Calculated properties

With HISS, we obtain for Te substituting for Se (site 2 of 2) in Ti3S4Se2 (P3m1) (1 in 8) a N(E) within ~0.4 eV of E_F of 0.113 states/eV per atom.